Calculated properties

Calculations on CdZn$_2$Te$_3$ (P3m1) with PBE0@PBE yield a theoretical lowest direct band-gap energy E$_{dir}$ of 2.553 eV.
With PBE+D4, we obtain for GaP (110) (5.8-Å-thick slab) a theoretical lowest direct band-gap energy E$_{dir}$ of 0.925 eV. In the lab, bulk GaP (F-43m) shows a smallest direct gap of 2.9 eV (0 K).
With WC, we obtain for Ga$_2$AlNP$_2$ (11-20) (P3m1) (3.6-Å-thick slab) a theoretical lowest direct band-gap energy E$_{dir}$ of 2.267 eV.
Calculations on GaAl2PAs2 (Imm2) with PBE yield a theoretical lowest direct band-gap energy E$_{dir}$ of 1.529 eV.